DFT results

| Compound | Case | Functional | Remark | Activation barrier from the separately adsorbed reactants [eV] |
|---|---|---|---|---|
| RhCl(PF3)2_ads + AlH3_ads → Rh(PF3)2_ads + AlH3Cl_ads over Rh(111) | - | r2SCAN+rVV10//rev-vdW-DF2 | the same calculation in rev-vdW-DF2 missed its lab check; the slab's lower magnetic state isn't used | 0.51 |
| surface step CHCHCHCHCH* + O* → CHCHCCHCH* + OH* on the (110) face of molybdenum | - | rev-vdW-DF2 | this method missed its lab check | 1.40 |
| RuCl(CO)3_ads + AlH3Cl_ads → RuHCl(CO)3_ads + AlH2Cl_ads over Ru(0001) | - | r2SCAN+rVV10//rev-vdW-DF2 | the same calculation in rev-vdW-DF2 missed its lab check; only an estimate, as no saddle converged | 1.29 |
| the reaction hfac* + N2H4* → Hhfac* + NH2NH* on Ir(211) | Hhfac: hexafluoroacetylacetone (enol), hfac: hexafluoroacetylacetonate | r2SCAN+rVV10//rev-vdW-DF2 | the same calculation in rev-vdW-DF2 missed its lab check | 0.60 |
| the reaction MoI4* + Si* → MoI3* + SiI* on Si-terminated Mo3Si(110) | - | rev-vdW-DF2 | this method missed its lab check; only an estimate, as no saddle converged | 0.46 |
| H* + WO(OH)Cl2* → H2O* + WOCl2* on Si-terminated tetragonal WSi2(112) | - | rev-vdW-DF2 | this method missed its lab check; the surface itself rearranges; the saddle is only one stage's, and another may be higher; DFT didn't follow the whole path | 2.17 |